Q: What does r²SCAN give for the (30-31) surface of MoP in P-6m2?
A: The surface energy is 2.29 J/m².